First-principles data

## GeBi₂Se₂Te₂ [R3m, rhombohedral], 2D slab, number of layers: 1
rev-vdW-DF2 results
formation energy: -0.2 eV/atom

## zirconium selenide (ZrSe₂) [P6₃/mmc, hexagonal]
LDA results
remark: doubtful: it includes the strain energy of another functional's geometry
formation energy: -1.2 eV/atom

## Zr₂CSn MAX phase
GGA-PBEsol results
formation energy: -0.9 eV/atom

## tin lead iodide (Sn₃PbI₈) [P3̄m1, trigonal]
PBE+D3(BJ) results
formation energy: -0.9 eV/atom

## ruthenium selenide (RuSe₂) [Pnnm, orthorhombic]
MACE-MPA-0 (machine-learned potential) results
formation energy: -0.4 eV/atom
measured: RuSe2 (Pa-3): formation enthalpy -175.3 kJ/mol (298 K)

## Ta₂Se₄S [Cm, monoclinic]
PBE+D3(BJ) results
formation energy: -0.6 eV/atom

## Ta-Ru-Co-Al compound TaRuCoAl [P4mm, tetragonal]
GGA-PBE results
formation energy: -0.5 eV/atom

## zirconium titanium selenide (Zr₃TiSe₈) [Pmm2, orthorhombic]
r2SCAN+D3(BJ) results
formation energy: -1.4 eV/atom

## Ga2Al3As5 [R3m]
GGA-PBE results
formation energy: -0.4 eV/atom

## potassium zinc arsenide (K₄ZnAs₂) [R3̄m, rhombohedral]
PBEsol+D3(BJ) results
remark: doubtful: it includes the strain energy of another functional's geometry
formation energy: -0.4 eV/atom

## Ba₂PCl [R3̄m, rhombohedral]
LDA results
formation energy: -1.8 eV/atom

## ReBa₂GeO₆ [P3̄m1, trigonal]
SevenNet-0 (machine-learned potential) results
formation energy: -2.1 eV/atom

## tantalum tungsten nitride (Ta₃WN₄) [P6̄m2, hexagonal]
GGA-PBE results
formation energy: -0.9 eV/atom

## titanium molybdenum nitride (Ti₃MoN₂) [Imm2, orthorhombic]
GGA-PBEsol results
formation energy: -1.2 eV/atom

## BiSnSbTe₄ [R3m, rhombohedral], 2D slab, number of layers: 1
r²SCAN results
remark: doubtful: it includes the strain energy of another functional's geometry
formation energy: -0.2 eV/atom

## Cd₂SSe [R3m, rhombohedral]
GGA-PBEsol results
formation energy: -0.6 eV/atom